DFT results

TaMoAuAl5 (space group Pmm2), +1% biaxial strain in the (100) plane by DFT-HSE06 → calculated band gap 0.0 eV
rhombohedral CdGa₄Sb₄Se (space group R3m, rhombohedral), (0001) in-plane biaxial strain of +0.8% by N12 → calculated band gap 0.0 eV
NaRuBiSbO6 (space group R3), +1.2% biaxial strain in the (0001) plane by DFT-HSE06 → calculated band gap 0.0 eV
thiourea phase I (CH₄N₂S) by evGW0@r²SCAN → calculated band gap 6.3 eV